{"formula": "tetragonal La2BiO2", "sg": "I4/mmm", "xc": "optPBE-vdW", "density of states within about 0.4 eV of the Fermi level [states/eV per atom]": 0.184}